Simulation summary

Q: What does DD-PBE0 on HSE06 geometries give for lithium incorporated on the gallium sublattice neighboring oxygen incorporated on the nitrogen sublattice (Li_{Ga}–O_{N}) in wurtzite GaN (charge 0, spin 1/2, about Cs symmetry, nucleus: N with 4 Ga at 1.95 Å, 3.0 Å from the atom with the most spin)?
A: The a_iso(¹⁴N) is 3.29 MHz, the ¹⁴N anisotropic hyperfine constant b (A∥ = a + 2b) is 2.75 MHz, the e²Qq/h (¹⁴N) is 0.34 MHz and the N↑ − N↓ in the atom's Voronoi cell is 0.048 electrons.

Q: What does PBEsol on HSE06 geometries give for S on N's site next to a vacancy of N in wurtzite AlN (space group P63mc) (charge +1, spin 1/2, about C1 symmetry, nucleus: N with 4 Al at 1.87 to 1.89 Å, 3.27 Å from the atom with the most spin, mean of 2 alike)?
A: The a_iso(¹⁴N) is 14.1 MHz, the ¹⁴N anisotropic hyperfine constant b (A∥ = a + 2b) is 2.04 MHz, the e²Qq/h (¹⁴N) is -0.17 MHz and the N↑ − N↓ in the atom's Voronoi cell is 0.045 electrons.

Task: estimate the HSE result for aluminum incorporated on the boron sublattice neighboring beryllium incorporated on the boron sublattice (Al_{B}–Be_{B}) in h-BN (at the measured lattice, charge 0, spin 1/2, about C1 symmetry, nucleus: N with 2 B at 1.41 Å and 1 Be at 1.55 Å, 2.55 Å from the atom with the most spin).
Answer: a_iso(¹⁴N) 7.68 MHz, ¹⁴N anisotropic hyperfine constant b (A∥ = a + 2b) 3.44 MHz, e²Qq/h (¹⁴N) -1.73 MHz, asymmetry parameter η 0.37, N↑ − N↓ in the atom's Voronoi cell 0.057 electrons and atomic s spin population ρs (PAW sphere) 0.003 electrons